DD-PBE0 on HSE06 geometries predicts that Te on P's site next to a vacancy of Ga in zinc-blende GaP (F-43m) (charge +1, spin 3/2, about C3v symmetry, nucleus: P with 4 Ga at 2.36 Å, 3.79 Å from the atom with the most spin, mean of 6 alike) (remark: the ground state is unsure; the isotropic part lacks core polarization) has an A_iso(³¹P) of 9.03 MHz and an axial hyperfine parameter b of phosphorus-31 (with A∥ = a + 2b) of 6.63 MHz.
optB88-vdW//rev-vdW-DF2 gives the reaction Ni(CH2CHCH2)(Cp)* → Ni(Cp)* + CH2CHCH2* on Ni-terminated δ-Ni2Si(100) (axes b < a < c) precovered with 1.9 CH2CHCH2 per nm² (1.05 nm² cell) (remark: the same calculation in rev-vdW-DF2 missed its lab check on clean surfaces' barriers; the layer rearranges into a higher form than its reference, and a lower one may exist; no saddle was found on the path) a peak energy of the proposed reaction pathway with respect to the gaseous reactant of -1.44 eV.
r2SCAN+rVV10 gives a free-standing (001) film of 10 cation layers cut from rutile (P42/mnm) TiO2 (2×2 cell, with 2 × (3 O replaced by 2 N) on each face per 84 Å² cell) (remark: not checked against measurements) an average bond length of 3-fold coordinated O at the surface with the lower vacuum level of 2.01 angstrom and a ⟨q_Bader⟩ of O bound to 3 cations at the lower-E_vac surface of -1.21 e.
optB88-vdW//rev-vdW-DF2 gives atomic F adsorbed on Al/Ru-terminated RuAl(110) (remark: the same calculation in rev-vdW-DF2 missed its lab check on binding energies) a Gibbs adsorption energy within the harmonic approximation at 200 °C and 10 Pa of -3.80 eV, a Gibbs adsorption energy within the harmonic approximation at 300 °C and 10 Pa of -3.59 eV and a Gibbs adsorption energy within the harmonic approximation at 400 °C and 10 Pa of -3.39 eV.
LAK on r2SCAN+rVV10 geometries gives 2H-WS2 (P63/mmc) with Sb on 2.08% of the S sites (7.7×10²⁰ cm⁻³) (bulk layered crystal, periodic array of neutral dopants, at the undoped r2SCAN+rVV10 lattice, no spin-orbit coupling) (remark: the same calculation in HSE06 missed its lab check) a calculated ΔE_g on doping (host-like band edges) of -0.082 eV.
r2SCAN+rVV10 gives the etch step (*Ge)SiH3 + *Ge-H → *Ge + *Ge + SiH4(g) (SiH4 leaving, with a neighbour's H; once the site has reacted with 2 H2) on H-terminated Si0.5Ge0.5(100)-(2×1) with one H per dimer atom (at the Si that starts bonded to H at 1.48, H at 1.48, H at 1.49 and Ge at 2.39 Å, whose 2.39 Å bond breaks, 1.22 nm² cell) (remark: this method missed its lab check on desorption; may include the relief of strain in an etched pit; one random arrangement of the alloy) a net energy change of the reaction ending in isolated products of 1.10 eV and a desorption energy E_des of the volatile product of 0.26 eV.
DD-r2SCAN gives Ge on Al's site next to a vacancy of O in alpha-Al2O3 (R-3c) (net spin 1 μB at charge +2 and 0 μB at charge +1) (remark: one charge is never the lowest (negative U); such barriers missed their lab check, and real ones can be far lower) an E_b,p (classical, CC diagram, q = +1 before capture) of 0.31 eV and a Marcus barrier for valence-band hole capture by the +1 charge state of 0.27 eV.
r2SCAN+rVV10 gives the reaction PH2* → PH* + H* (decomposition of an adsorbed fragment; the group's H moves to a surface Ge atom that is two bonds from its site, and its P atom bonds to a surface Ge atom that is two bonds from its site) at the two atoms of one dimer (Ge-PH2 and Ge-H) on otherwise clean Ge(001)-2x1 strained in plane by −1.5% (2.48 nm² cell) (remark: not checked against measurements) an energy of reaction to the product, lowest-energy site found of -0.03 eV.
rev-vdW-DF2 predicts that the band of the O-H stretch of OH bonded to Mo (one mode per cell) at the reacting site after the step O-MoO2Cl* + H2O → O-MoO2(OH)* + HCl (earlier: MoO2Cl2 binds at O-H and loses Cl as HCl) on hydroxylated (-111)-oriented monoclinic HfO2 surface with 2.3 × 10¹⁴ terminal and 2.3 × 10¹⁴ bridging OH per cm² (1.3 nm² cell) (remark: the product may have lower forms) has an average bond length for the stretching mode of 0.973 angstrom.
r2SCAN predicts that S substituting for Si at the (114)[1-10] symmetric tilt grain boundary in C11b MoSi2 (substituting for Si 0.7 Å from the boundary plane, one solute atom per 0.81 nm²) (remark: not checked against measurements) has a segregation energy E_seg (zero: solute substituting in bulk MoSi2, negative: bound) of -0.54 eV.
r2SCAN predicts that B on Mg's site next to B on Mg's site in MgO (Fm-3m) (charge +2) has an avg. Bader charge (2 O sites, 3.9 Å from defect center) of -1.66 e and an avg. Bader charge (2 Mg sites, 4.1 Å from defect center) of 1.66 e.
r2SCAN ΔSCF on r2SCAN+rVV10 geometries predicts that a C atom (bonded to 3 H and Si; one of 2 alike) of intact adsorbed SiMe2Cl2 on pristine Ir(111) (coverage 0.98 per nm²) (remark: its lab check passed, but had no case like this; at best metastable, as a reacted form is lower) has an E_B(C 1s) (E_F = 0, calibrated to one experimental line) of 283.92 eV.
PBEsol predicts that the band of the bend of OH bonded to Si (mixed with the motion of the slab's own bonds; Si-O stretch of OH bonded to Si; 8 modes per cell) at the reacting site before the step O-H* + HfCl4 → O-HfCl3* + HCl on fully OH-passivated Si(111) (one group on each first-layer atom) (1.2 nm² cell) (remark: an idealized termination) has an intensity-weighted band center in the harmonic approximation of 916 cm⁻¹.
G0W0@ωB97X-D3(BJ)//ωB97X-D3(BJ) predicts that gaseous SiCl3(NHtBu) (name: (tert-butylamino)trichlorosilane) (remark: not checked against measurements) has a BE of occupied level 17 (levels counted from the highest, degeneracies grouped) of 22.7 eV, a BE of occupied level 18 (levels counted from the highest, degeneracies grouped) of 24.8 eV, a BE of occupied level 19 (levels counted from the highest, degeneracies grouped) of 25.2 eV, a BE of occupied level 20 (levels counted from the highest, degeneracies grouped) of 26.2 eV and a BE of occupied level 21 (levels counted from the highest, degeneracies grouped) of 28.3 eV.
ωB97M-V/SMD//B3LYP-D4 gives the aqueous cleavage of the Si-N bond of Si(NH2)3-NH2 (a cluster model of silicon nitride) by H3PO4 (1 further explicit water, etchant at 1 mol/L, associative path) (remark: this method missed its lab check; the change with temperature is unreliable; ωB97M-V's Si-N barriers are far below those from measured etch rates) a ΔG‡ at 80 °C (maximum rise in G from the reactants or any prior minimum) of 35.6 kJ mol⁻¹, a log10 of the per-bond transition state theory rate in s⁻¹ at 80 °C in 1 M etchant of 7.6, a ΔG‡ at 160 °C (maximum rise in G from the reactants or any prior minimum) of 32.6 kJ mol⁻¹ and a log10 of the per-bond transition state theory rate in s⁻¹ at 160 °C in 1 M etchant of 9.0.
r2SCAN predicts that Pt substituting for Si, plus added H, near the SiO2/Si(001) interface in structural model 3 (3.4 Å into the Si from interface 1) (remark: one site in one model; the passivant doesn't stay bonded at the defect; not checked against measurements) has an E(+1/0) − E_V, with E_V of Si of 0.08 eV and an E(0/-1) − E_V, with E_V of Si of 0.26 eV.